First-principles data

formula & symmetry & case & functional & remark & result \\
\hline
AuTlSb & Pna21 & neutral Tl vacancy (site 2 of 2), 24-atom cell & r2SCAN & - & density of states within about 0.4 eV of the Fermi level 0.295 states/eV per atom \\
Pt6PdAl & P4/mmm & neutral Al vacancy, 32-atom cell & r2SCAN & - & density of states within about 0.4 eV of the Fermi level 0.961 states/eV per atom \\
Y4Rh3Au & P4/mmm & - & PBEsol & - & density of states within about 0.4 eV of the Fermi level 0.554 states/eV per atom \\
Hf2ZrTiSe8 & P1 & neutral vacant selenium site (Va_Se) (site 6 of 8), supercell of 24 atoms & rVV10 & doubtful: it relaxed to a cell whose proportions differ from the given one's by over 8% & density of states within about 0.4 eV of the Fermi level 0.446 states/eV per atom \\
ordered Sr0.25Ca0.75Zn2 & P3m1 & - & r2SCAN & - & density of states within about 0.4 eV of the Fermi level 0.436 states/eV per atom \\
SrCa6Mg2 & P4/mmm & lanthanum on the calcium site (La_Ca) (site 2 of 3), substituted fraction x = 1/24 & r2SCAN & - & density of states within about 0.4 eV of the Fermi level 1.060 states/eV per atom \\
Ge5Si2C & Pm & aluminum on the germanium site (Al_Ge) (site 4 of 5), with 2.5% aluminum & r2SCAN+D3(BJ)-ATM & - & density of states within about 0.4 eV of the Fermi level 0.112 states/eV per atom \\
Sr2Cu3O5 & Cmmm & - & LDA & - & density of states within about 0.4 eV of the Fermi level 0.284 states/eV per atom \\
MoFeRh14 & P4/mmm & silver on the rhodium site (Ag_Rh) (site 2 of 5), substituted fraction x = 1/28 & r2SCAN+rVV10 & - & density of states within about 0.4 eV of the Fermi level 1.022 states/eV per atom; spin polarisation near the Fermi level 1.05 %; net spin moment of the cell 6.918 μB; largest spin moment on one atom 3.409 μB \\
V2WRh & P4/mmm & ruthenium on the rhodium site (Ru_Rh), substituted fraction x = 1/8 & vdW-DF & - & density of states within about 0.4 eV of the Fermi level 1.071 states/eV per atom \\
VMo2TaS8 & Pmm2 & - & optB88-vdW & - & density of states within about 0.4 eV of the Fermi level 0.532 states/eV per atom \\
Sn3Ge7Si2 & Cm & - & MS0 & doubtful: the average over energy may be far from the value at the Fermi level itself, and can even change the other way & density of states within about 0.4 eV of the Fermi level 0.027 states/eV per atom \\
V4Ru4Ir5 & I4/m & - & rev-vdW-DF2 & - & density of states within about 0.4 eV of the Fermi level 0.933 states/eV per atom \\
Au9CuIn2 & P4/mmm & silver on the gold site (Ag_Au) (site 4 of 4), substituted fraction x = 1/18 & HSE06 & - & density of states within about 0.4 eV of the Fermi level 0.264 states/eV per atom \\
RhCu7 & Fm-3m & neutral Cu-on-Rh antisite, 32-atom cell & r2SCAN & - & density of states within about 0.4 eV of the Fermi level 0.373 states/eV per atom \\
PdAgTl2Cl6 & Fm-3m & neutral vacant thallium site (Va_Tl), supercell of 40 atoms & r2SCAN & - & density of states within about 0.4 eV of the Fermi level 0.242 states/eV per atom \\
ordered Hf0.5Zr0.5Zn2 & F-43m & yttrium on the hafnium site (Y_Hf), substituted fraction x = 1/4 & r2SCAN & - & density of states within about 0.4 eV of the Fermi level 0.880 states/eV per atom \\
Ti4P5 & I4/m & - & TPSS & - & density of states within about 0.4 eV of the Fermi level 0.438 states/eV per atom \\
LiTcF6 & Fm-3m & neutral antisite lithium on the technetium sublattice (Li_Tc), supercell of 32 atoms & r2SCAN+D3(BJ)-ATM & doubtful: the average over energy may be far from the value at the Fermi level itself, and can even change the other way & density of states within about 0.4 eV of the Fermi level 1.162 states/eV per atom \\
Y5Ge2O12 & C2/m & - & LDA & - & density of states within about 0.4 eV of the Fermi level 0.620 states/eV per atom \\
Ca2IrPd3Ga4 & P-4m2 & neutral antisite iridium on the palladium sublattice (Ir_Pd) (4-fold site), supercell of 30 atoms & PBEsol & - & density of states within about 0.4 eV of the Fermi level 0.409 states/eV per atom \\
Mo4Co3 & Cmmm & - & OFR2 & - & density of states within about 0.4 eV of the Fermi level 1.090 states/eV per atom \\
Sr5Cu3 & Fmmm & - & r2SCAN+SOC & - & density of states within about 0.4 eV of the Fermi level 0.667 states/eV per atom \\
V2PdCu & P4/mmm & zinc on the copper site (Zn_Cu), substituted fraction x = 1/8 & r2SCAN & - & density of states within about 0.4 eV of the Fermi level 0.961 states/eV per atom \\
HfZr2NbZn8 & Cm & - & vdW-DF3-opt1 & - & density of states within about 0.4 eV of the Fermi level 0.906 states/eV per atom \\
ZrRhAl2 & P4/mmm & - & r2SCAN+SOC & - & density of states within about 0.4 eV of the Fermi level 0.537 states/eV per atom \\
TiTe & P-6m2 & - & r2SCAN-L & - & density of states within about 0.4 eV of the Fermi level 0.591 states/eV per atom \\
Mn2Fe5Ni3 & P2/m & neutral vacant nickel site (Va_Ni) (next to 8 Fe and 4 Ni), supercell of 40 atoms & PBEsol & doubtful & density of states within about 0.4 eV of the Fermi level 1.139 states/eV per atom; spin polarisation near the Fermi level -8.38 %; net spin moment of the cell 35.09 μB; largest spin moment on one atom 2.529 μB \\
ordered MgIn4.5Ga0.5 & P4/mmm & - & LDA & - & density of states within about 0.4 eV of the Fermi level 0.427 states/eV per atom \\
YbCu2 & P63/mmc & neutral vacant ytterbium site (Va_Yb), supercell of 36 atoms & r2SCAN & doubtful: the average over energy may be far from the value at the Fermi level itself, and can even change the other way & density of states within about 0.4 eV of the Fermi level 2.913 states/eV per atom \\
NbMo3Se6Te2 & P1 & - & HSE06+D3(BJ) & - & density of states within about 0.4 eV of the Fermi level 0.242 states/eV per atom \\
SrPdZnGe2 & I-4m2 & - & r2SCAN & - & density of states within about 0.4 eV of the Fermi level 0.318 states/eV per atom \\